First-principles data

| Formula | Space group | Method | Remark | Result |
|---|---|---|---|---|
| Cu2TeI2Br4 | P-1, no. 2 | rVV10 | doubtful | reciprocal of the direction-averaged inverse hole effective mass 0.707 mₑ |
| Zn5S3SeTe | R3m, no. 160 | PBEsol | doubtful: the gap is so narrow that the bands may be inverted | reciprocal of the direction-averaged inverse hole effective mass 0.237 mₑ |
| AgAlSiSe4 | I-4, no. 82 | r2SCAN | - | reciprocal of the direction-averaged inverse hole effective mass 0.921 mₑ; maximum zone-centre vibrational frequency of the computational cell 414.8 cm^-1 |
| SrCa2Se3 | P-3m1, no. 164 | mBJ | - | reciprocal of the direction-averaged inverse hole effective mass 0.530 mₑ |
| Na2Sc2S3Te | C2, no. 5 | TASK | doubtful | reciprocal of the direction-averaged inverse hole effective mass 2.028 mₑ |
| Cu2ZnSiS2Te2 | C2, no. 5 | r2SCAN | - | reciprocal of the direction-averaged inverse hole effective mass 0.424 mₑ |
| Pb2Zn2S3Te | P3m1, no. 156 | WC | doubtful: the gap is so narrow that the bands may be inverted | reciprocal of the direction-averaged inverse hole effective mass 0.377 mₑ |
| Ca3Al2S6 | R3, no. 146 | r2SCAN | doubtful | reciprocal of the direction-averaged inverse hole effective mass 4.613 mₑ |